DFT results

| Formula | Space group | Case | Functional | Remark | Result |
|---|---|---|---|---|---|
| low-density amorphous structure of InGaZnO4 at 5.24 grams per cubic centimetre | - | Ga atom (bonded to 4 O; 3.89 Å from the defect) at an O vacancy holding one H (charge +1; as H on metal; the missing O was bonded to 1 Ga and 2 Zn; nearest metals Ga at 1.6 Å, Zn at 2.0 Å, Zn at 2.1 Å, Zn at 3.4 Å and Ga at 3.6 Å) | HSE06 on r2SCAN geometries | such values missed their lab check; a learned potential made the glass | NQCC C_Q for Ga-71 12.6 MHz |
| zinc-blende AlAs | F-43m | interstitial H, charge +1, no free-carrier scattering, 1e20 defects/cm³ | r2SCAN + T-matrix and Boltzmann transport | this method missed its lab check on dopants that give free carriers; the defect's scattering is probably a little low; rough, as an atom is too loosely held to be harmonic | LTC at 300 K with the defect modelled as massless and altering only the interatomic force constants 36.2 W/(m K) |
| α-Al2O3 | R-3c | interstitial F | HSE | a lower state may be missing; a charge may not be stable; the carriers may be the host's own; the host's gap may be too narrow; this method missed its lab check | (3+/2+) defect level above the top of the valence band 0.72 eV; (3+/2+) defect level below the bottom of the conduction band 7.39 eV |
| vacant N site near the boundary between Al2O3 and GaN(0001) | - | 6.1 Å into the GaN from interface 2, the N face, (000-1), of GaN against Al2O3, at a site bonded to 4 Ga | HSE | one site in one model | net spin polarization N↑ − N↓ in charge state +1 0.00 μB; d_min(Ga–Ga) across the vacancy, q = +1 3.18 Å |
| CuAl | C2/m | H_{i}, cell with β = 125° | LAK + defect scattering theory | not checked against measurements | isotropic average of the dilute-limit defect resistivity per at.% 2.22 μΩ cm per at.% |
| Ru | P63/mmc | interstitial N-N pair, 96-site supercell, 3.54 Å apart, sharing 1 host neighbour, each N beside 6 Ru | r²SCAN | - | V_rel(pair) − ΣV_rel(isolated defects) 0.1 Å^3; maximum host-atom displacement 0.15 Å; q_Bader(N) -1.09 e; nearest N–Ru separation 1.98 Å |
| W(C2H5)F adsorbed on the W (110) facet | - | - | rev-vdW-DF2 | - | net QTAIM charge on the adsorbate -0.31 e; ΔΦ_ads at an area of 1.14 nm² per adsorbate -0.35 eV; highest adsorbate normal-mode frequency (harmonic approximation) 2993 cm^-1 |
| CHF3 adsorbed on fluorinated monoclinic HfO2(-111), with 18.3 F per nm² | - | coverage 0.76 per nm², intact | r2SCAN+rVV10 | not checked against measurements; the surface is metastable, as it has a lower form | adsorption energy, negative when adsorption is favourable -0.43 eV |
| MgAl2O4 | Fd-3m | (311) cleavage, spinel structure, a cut that shares one atomic plane's atoms between the two sides, with O outermost on both sides | PBEsol on rescaled r2SCAN geometries | not checked against measurements; may depend on the slab's thickness | Griffith work of fracture after relaxation in a 1×1 in-plane cell (both fracture surfaces together) 3.89 J/m² |
| loss of one H atom from adsorbed C2H6 to the surface, forming C2H5* and H*, on Si-terminated WSi2(112) in the tetragonal phase | - | - | harmonic transition-state theory on RPBE//rev-vdW-DF2 | - | lg(k_rev/s⁻¹) at 300 °C, site-normalised, unit coverages -6.0; log10 of the reactive sticking coefficient at 300 °C -15.7 |
| freestanding (010)-oriented monoclinic Hf0.5Zr0.5O2 (P21/c) thin film with a thickness of 6 cation layers | - | Hf and Zr in alternate planes, with 2 NH3 taken up on each face per 27 Å² cell | r2SCAN on r2SCAN+rVV10 geometries | not checked against measurements; sensitive to the arrangement of H | magnitude of the vacuum-level offset between the two faces 0.08 eV |
| the gas-phase reaction WF3Cl3 → WF3Cl2 + Cl | - | - | ωB97M-V//PBE0-D3(BJ) in PySCF | - | bond strength as the dissociation enthalpy at T = 298 K 241.5 kJ/mol |